Computed values

crystal & space group & system & theory & density of states within about 0.4 eV of the Fermi level [states/eV per atom] \\
\hline
Ga$_{2}$PdRhSc$_{4}$ & R$\bar{3}$m & W$_{\mathrm{Sc}}$ (next to 4 Ga, 3 Pd and 1 Rh), 1 out of 16 & DFT-PBEsol & 0.643 \\
GaNiRu$_{2}$Sc$_{4}$ & R$\bar{3}$m & Al$_{\mathrm{Ga}}$, 1 out of 4 & r²SCAN+SOC & 0.495 \\
Ni$_{3}$Pt$_{3}$Hf$_{2}$ & P6$_{3}$/mmc & Vac$_{\mathrm{Pt}}$[0], supercell size: 48 atoms & r²SCAN+rVV10 & 0.215 \\
BaPtCu & P-6m2 & neutral Cu vacancy, 24-atom cell & DFT-PBEsol & 0.427 \\